Simulation summary

Task: estimate the r2SCAN+rVV10 result for the band of the Ge-H stretch of GeH bonded to three Si (one mode per cell) at the reacting site before the step Cl* + H* → HCl(g) (at two neighbouring top atoms (Ge-Cl and Ge-H)) on otherwise H-passivated (111) surface of Si (cell area 1.2 nm²) (remark: not checked against measurements).
Answer: infrared intensity per cell for polarization perpendicular to the surface 16 km/mol

Q: What does PBEsol give for the band of the bend of OH bonded to Hf and Si (mixed with the Si-O stretch of OH bonded to Si; bend of OH bonded to Si; the higher in wavenumber of 2 such; 2 modes per cell) at the reacting site before the step Hf-O-H* + TiCl4 → Hf-O-TiCl3* + HCl (earlier: HfCl4 binds at O-H and loses Cl as HCl, then H2O replaces the grafted group's Cl with OH, releasing HCl (three times)) on α-cristobalite SiO2(101) surface with 4.9 single silanol groups per nm² (cell area 1.6 nm²) (remark: not checked against measurements; rough, from few k-points)?
A: The sum of the two in-plane components of the infrared intensity per cell is 340 km/mol.

Task: estimate the PBEsol result for the band of the O-H stretch of hydrogen-bonded OH bonded to two Hf (the lower in wavenumber of 2 such; one mode per cell) at the reacting site after the step O-H* + Si2Cl6 → O-Si(SiCl3)Cl2* + HCl (SiCl3 = trichlorosilyl) on hydroxylated (-111) face of monoclinic-phase HfO2 with singly coordinated OH at 2.3 nm⁻² and bridging OH at 2.3 nm⁻² (cell area 1.3 nm²) (remark: not checked against measurements; the product may have lower forms).
Answer: infrared intensity per cell for polarization perpendicular to the surface 17 km/mol

Task: estimate the rev-vdW-DF2 result for the band of the bend of OH bonded to Si (one mode per cell) at the reacting site after the step O-Si(SiCl3)Cl2* + H2O → O-Si(SiCl3)Cl(OH)* + HCl (earlier: Si2Cl6 binds at O-H and loses Cl as HCl; SiCl3 = trichlorosilyl) on OH-terminated amorphous InGaZnO4 (6.9 OH nm⁻²) (cell area 1.2 nm²) (remark: not checked against measurements; one small patch, and a learned potential made the glass; the product may have lower forms).
Answer: infrared intensity per cell for polarization perpendicular to the surface 36 km/mol

Q: What does rev-vdW-DF2 give for the band of the symmetric N-H stretch of weakly hydrogen-bonded NH2 bonded to Si (5 modes per cell) at the reacting site before the step N-MoF5* + NH3 → N-MoF4(NH2)* + HF (earlier: MoF6 binds at N-H and loses F as HF; one surface proton had also moved) on β-Si3N4(0001) with 6.0 NH2 and 6.0 NH per nm² (1.5 nm² cell) (remark: not checked against measurements)?
A: The infrared intensity per cell for polarization perpendicular to the surface is 30 km/mol.